First-principles data

DD-PBE0 gives substitutional F at the O site in a-InGaZnO with In:Ga:Zn = 1:1:2 (O site, first coordination shell in the undefected structure: 2 Ga (1.79, 1.85 Å) + 1 Zn (1.94 Å)) (remark: a learned potential made the glass; not checked against measurements; one site in one model) a transition level below conduction band (+1/-1) of -0.35 eV.

DD-PBE0 predicts that substitutional F on the O site in amorphous In-Zn-O (In:Zn = 1:1) (O site originally coordinated by Zn (1.93 Å) and three In (2.11, 2.13 and 2.62 Å)) (remark: a learned potential made the glass; not checked against measurements; one site in one model) has a transition level below conduction band (+1/-1) of -1.16 eV.

DFT (r2SCAN) gives interstitial H in non-crystalline In-Zn oxide of metal ratio In:Zn = 1:3 (153-atom cell, configuration 1) (remark: a learned potential made the glass; not checked against measurements; the RPA puts such levels lower in energy) a transition level below conduction band (+1/-1, between each charge's most stable site, counting only the hydride at -1) of -1.27 eV.

DD-PBE0 gives N on O's site in amorphous In-Ga oxide (In:Ga = 2:1) (at an O site originally bonded to Ga at 1.92 Å, Ga at 1.94 Å, In at 2.06 Å) (remark: a learned potential made the glass; not checked against measurements, and a related check on crystals missed; a single hole may be bound too weakly; one site in one model) a transition level below conduction band (+1/0) of 0.18 eV, a transition level below conduction band (0/-1) of 0.53 eV, a transition level above valence band (+1/0) of 2.99 eV and a transition level above valence band (0/-1) of 2.63 eV.

hybrid DFT (HSE06) gives interstitial H in amorphous In-Ga-Zn oxide (In:Ga:Zn = 1:1:4) (mean over samples) (remark: a learned potential made the glass; not checked against measurements; the RPA puts such levels lower in energy; some of its traps are shallow in r2SCAN, and may ionise in a larger cell) a transition level below conduction band (+1/-1, between each charge's most stable site) of -0.53 eV.

DFT (r2SCAN) gives substitutional N at the O site in a-InGaZnO with In:Ga:Zn = 2:1:1 (site: O, original neighbors: Ga 1.86 Å, Ga 1.88 Å, Zn 2.10 Å, In 2.14 Å) (remark: a learned potential made the glass; not checked against measurements, and a related check on crystals missed; a single hole may be bound too weakly; one site in one model) a transition level below conduction band (+1/0) of 0.59 eV, a transition level below conduction band (0/-1) of 0.94 eV, a transition level above valence band (+1/0) of 0.58 eV and a transition level above valence band (0/-1) of 0.24 eV.

DD-PBE0 gives fluorine incorporated in place of oxygen in a low-density amorphous InGaZnO4 network (mass density 5.24 g/cm³) (O site, original bond lengths 1.83 Å (Ga), 1.98 Å (Zn), 2.05 Å (In)) (remark: a learned potential made the glass; not checked against measurements; one site in one model; includes a lasting rearrangement of the glass) a transition level below conduction band (+1/-1) of 0.30 eV.

HSE06 (relaxed in HSE06) predicts that substitutional N on the O site in amorphous In-Zn-O (In:Zn = 5:1) (on a threefold-coordinated O site with In neighbors at 2.04, 2.07 and 2.11 Å in the pristine host) (remark: a learned potential made the glass; not checked against measurements, and a related check on crystals missed; one site in one model) has a transition level below conduction band (+1/0) of -0.07 eV, a transition level below conduction band (0/-1) of -0.09 eV, a transition level above valence band (+1/-1) of 1.98 eV, a transition level above valence band (+1/0) of 1.97 eV and a transition level above valence band (0/-1) of 1.99 eV.

HSE06 (relaxed in HSE06) predicts that an O2_i molecule in a-In-Ga-Zn-O at an In:Ga:Zn atomic ratio of 3:1:2 (void-adjacent site whose q = 0 configuration is triplet O2 with neither O metal-bound) (remark: a learned potential made the glass; not checked against measurements, and a related check on crystals missed; one site in one model; includes a lasting rearrangement of the glass) has a transition level below conduction band (0/-2) of 0.75 eV, a transition level below conduction band (0/-1) of 1.22 eV and a transition level below conduction band (-1/-2) of 0.29 eV.

DD-PBE0 gives substitutional F at the O site in a-InGaZnO with In:Ga:Zn = 2:1:3 (O site, first coordination shell in the undefected structure: 2 Zn (1.85, 2.10 Å) + 1 In (2.15 Å)) (remark: a learned potential made the glass; not checked against measurements; one site in one model; includes a lasting rearrangement of the glass) a transition level below conduction band (+1/-1) of -0.89 eV.

hybrid DFT (HSE06) predicts that Sb on B's site in free-standing monolayer h-BN (remark: the conduction band edge is a weakly bound state; a charge is only barely stable; such values missed their lab check) has a transition level below conduction band (0/-1) of 0.09 eV.

hybrid DFT (HSE06) gives substitutional F at the O site in amorphous Ga2O3 (on a threefold-coordinated O site with Ga neighbors at 1.83, 1.93 and 1.95 Å in the pristine host) (remark: a learned potential made the glass; not checked against measurements; one site in one model) a transition level below conduction band (+1/-1) of -0.35 eV.

HISS gives interstitial H in non-crystalline In-Ga oxide of metal ratio In:Ga = 1:1 (180-atom cell, configuration 5) (remark: a learned potential made the glass; not checked against measurements) a transition level below conduction band (+1/-1, between each charge's most stable site, counting only the hydride at -1) of -0.58 eV and a transition level below conduction band (+1/-1, between each charge's most stable site) of -0.46 eV.

HSE06 (relaxed in HSE06) gives substitutional N on the O site in amorphous Ga-Zn-O (Ga:Zn = 1:1) (O site, first coordination shell in the undefected structure: 2 Ga (1.80, 1.83 Å) + 1 Zn (1.95 Å)) (remark: a learned potential made the glass; not checked against measurements, and a related check on crystals missed; one site in one model) a transition level below conduction band (+1/0) of 1.38 eV, a transition level below conduction band (0/-1) of 0.81 eV, a transition level above valence band (+1/-1) of 1.88 eV, a transition level above valence band (+1/0) of 1.59 eV and a transition level above valence band (0/-1) of 2.17 eV.

DFT (r2SCAN) gives interstitial O in non-crystalline Ga-Zn oxide of metal ratio Ga:Zn = 1:5 (site with a peroxide configuration at q = 0, O–Ga = 1.94 Å and O–Zn = 2.05, 2.23 Å on one O, O–Zn = 1.97, 2.14 Å on the other) (remark: a learned potential made the glass; not checked against measurements, and a related check on crystals missed; a single hole may be bound too weakly; one site in one model; a lower form of another sort isn't counted) a transition level below conduction band (0/-1) of 0.75 eV, a transition level below conduction band (-1/-2) of 1.13 eV, a transition level above valence band (0/-1) of 0.55 eV and a transition level above valence band (-1/-2) of 0.17 eV.

hybrid DFT (HSE06) predicts that the interstitial O2 molecule in In2O3 (amorphous) (cavity-adjacent position occupied in the 0 charge state by spin-triplet O2, with a 2.62 Å In–O bond and the second O uncoordinated by metal) (remark: a learned potential made the glass; not checked against measurements, and a related check on crystals missed; one site in one model) has a transition level below conduction band (0/-2) of 0.26 eV, a transition level below conduction band (0/-1) of 0.00 eV and a transition level below conduction band (-1/-2) of 0.53 eV.

HSE06 (relaxed in HSE06) predicts that substitutional F at the O site in a-InGaZnO with In:Ga:Zn = 3:1:1 (O site originally coordinated by four In atoms at 2.12, 2.24, 2.34 and 2.37 Å) (remark: a learned potential made the glass; not checked against measurements; one site in one model; the ion has left its site, so it's more like an interstitial near a neutral vacancy; a lower form of another sort isn't counted) has a transition level below conduction band (+1/-1) of -1.01 eV.

hybrid DFT (HSE06) predicts that substitutional Cl on the O site in amorphous In-Ga-O (In:Ga = 1:5) (O site originally coordinated by three Ga at 1.91, 2.06 and 2.07 Å and one In at 2.33 Å) (remark: a learned potential made the glass; not checked against measurements; one site in one model; includes a lasting rearrangement of the glass) has a transition level below conduction band (+1/-1) of -0.75 eV.

DFT (r2SCAN) predicts that substitutional F at the O site in a-InGaZnO with In:Ga:Zn = 2:1:2 (O site originally coordinated by two Zn at 1.93 and 1.93 Å and two In at 2.16 and 2.22 Å) (remark: a learned potential made the glass; not checked against measurements; one site in one model; in a larger cell the conduction band may take its electrons; includes a lasting rearrangement of the glass) has a transition level below conduction band (+1/-1) of -1.07 eV.

DFT (r2SCAN) predicts that interstitial O in amorphous In-Zn oxide (In:Zn = 2:1) (at a site where it rests at charge 0 as a peroxide ion, with O bonded to Zn at 2.02 Å, In at 2.31 Å, and O bonded to In at 2.12 Å, Zn at 2.15 Å, Zn at 2.16 Å) (remark: a learned potential made the glass; not checked against measurements, and a related check on crystals missed; a single hole may be bound too weakly; one site in one model; a lower form of another sort isn't counted) has a transition level below conduction band (0/-1) of 0.09 eV, a transition level below conduction band (-1/-2) of 0.64 eV, a transition level above valence band (0/-1) of 0.69 eV and a transition level above valence band (-1/-2) of 0.14 eV.

DFT (r2SCAN) gives H_i defect in amorphous In-Ga-Zn oxide, cation ratio In:Ga:Zn = 4:1:1 (174-atom cell, configuration 7) (remark: a learned potential made the glass; not checked against measurements; the RPA puts such levels lower in energy; corrected for the glass's own relaxation) a transition level below conduction band (+1/-1, between each charge's most stable site, counting only the hydride at -1) of -1.15 eV and a transition level below conduction band (+1/-1, between each charge's most stable site) of -0.89 eV.

HSE06 (relaxed in HSE06) predicts that missing oxygen atom in amorphous In-Ga-Zn oxide with In, Ga and Zn in the atomic ratio 10:1:1 (177-atom cell, configuration 2) (remark: a learned potential made the glass; not checked against measurements; the RPA puts such levels lower in energy) has a transition level below conduction band (+2/0, between each charge's most stable site) of -0.65 eV.

HISS predicts that an O vacancy holding one H in amorphous In-Ga-Zn oxide (In:Ga:Zn = 1:3:2) (mean over sites) (remark: a learned potential made the glass; not checked against measurements; some of its traps are shallow in r2SCAN, and may ionise in a larger cell) has a transition level below conduction band (+1/-1) of -0.04 eV and a transition level below conduction band (+1/-1, after any downhill hop at each charge) of -0.16 eV.

DD-PBE0 predicts that an interstitial O2 molecule in amorphous In-Ga-Zn oxide (In:Ga:Zn = 1:2:1) (at a site beside a void where it rests at charge 0 as a triplet O2 molecule, with O bonded to no metal, and O bonded to no metal) (remark: a learned potential made the glass; not checked against measurements, and a related check on crystals missed; one site in one model) has a transition level below conduction band (0/-2) of 1.03 eV, a transition level below conduction band (0/-1) of 1.23 eV and a transition level below conduction band (-1/-2) of 0.83 eV.

DD-PBE0 predicts that interstitial O in non-crystalline In-Zn oxide of metal ratio In:Zn = 1:2 (at a site where it rests at charge 0 as a peroxide ion, with O bonded to Zn at 2.00 Å, Zn at 2.07 Å, In at 2.24 Å, and O bonded to In at 2.19 Å, In at 2.51 Å) (remark: a learned potential made the glass; not checked against measurements, and a related check on crystals missed; one site in one model) has a transition level below conduction band (0/-2) of 1.05 eV and a transition level above valence band (0/-2) of 1.77 eV.

DD-PBE0 gives V_O containing one H in amorphous In_3Sn_1Zn_2O_x (averaged across sites) (remark: a learned potential made the glass; not checked against measurements; some of its traps are shallow in r2SCAN, and may ionise in a larger cell) a transition level below conduction band (+1/-1) of -0.73 eV and a transition level below conduction band (+1/-1, after any downhill hop at each charge) of -0.80 eV.

DFT (r2SCAN) predicts that an interstitial O2 molecule in amorphous In-Ga oxide (In:Ga = 1:2) (at a site beside a void where it rests at charge 0 as a triplet O2 molecule, with O bonded to no metal, and O bonded to no metal) (remark: a learned potential made the glass; not checked against measurements, and a related check on crystals missed; one site in one model; includes a lasting rearrangement of the glass) has a transition level below conduction band (0/-2) of 0.31 eV and a transition level below conduction band (-1/-2) of 0.31 eV.

HSE06 (relaxed in HSE06) predicts that substitutional F at the O site in a-InGaZnO with In:Ga:Zn = 4:2:3 (O site, original bond lengths 1.80 Å (Ga), 1.89 Å (Zn), 2.14 Å (In)) (remark: a learned potential made the glass; not checked against measurements; one site in one model; the ion has left its site, so it's more like an interstitial near a neutral vacancy) has a transition level below conduction band (+1/-1) of -0.63 eV.

DD-PBE0 gives an O vacancy in amorphous In-Ga-Zn oxide (In:Ga:Zn = 1:4:1) (mean over sites) (remark: a learned potential made the glass; not checked against measurements; some of its traps are shallow in r2SCAN, and may ionise in a larger cell) a transition level below conduction band (+2/0) of 0.65 eV, a transition level below conduction band (+2/0, after any downhill hop at each charge) of 0.60 eV and a transition level below conduction band (+2/0, with both charges kept at one site) of 0.80 eV.

HISS gives O_i defect in amorphous In-Ga-Zn oxide, cation ratio In:Ga:Zn = 5:1:3 (at a site where it rests at charge 0 as a peroxide ion, with O bonded to Ga at 2.03 Å, Zn at 2.14 Å, In at 2.37 Å, and O bonded to Zn at 2.13 Å, Zn at 2.21 Å, In at 2.31 Å) (remark: a learned potential made the glass; not checked against measurements, and a related check on crystals missed; a single hole may be bound too weakly; one site in one model) a transition level below conduction band (0/-1) of 0.76 eV, a transition level below conduction band (-1/-2) of 1.28 eV, a transition level above valence band (0/-1) of 2.29 eV and a transition level above valence band (-1/-2) of 1.77 eV.

hybrid DFT (HSE06) gives interstitial O in non-crystalline Ga-Zn oxide of metal ratio Ga:Zn = 5:1 (at a site where it rests at charge 0 as a peroxide ion, with O bonded to Ga at 1.89 Å, and O bonded to Ga at 1.93 Å, Ga at 1.96 Å) (remark: a learned potential made the glass; not checked against measurements, and a related check on crystals missed; a single hole may be bound too weakly; one site in one model) a transition level below conduction band (0/-1) of 0.73 eV, a transition level below conduction band (-1/-2) of 1.89 eV, a transition level above valence band (0/-1) of 2.60 eV and a transition level above valence band (-1/-2) of 1.43 eV.

DFT (r2SCAN) gives substitutional N at the O site in a-InGaZnO with In:Ga:Zn = 2:3:1 (O site, first coordination shell in the undefected structure: 2 Ga (1.83, 1.87 Å) + 1 In (2.16 Å)) (remark: a learned potential made the glass; not checked against measurements, and a related check on crystals missed; the RPA puts such levels lower in energy; one site in one model) a transition level below conduction band (+1/-1) of 0.94 eV.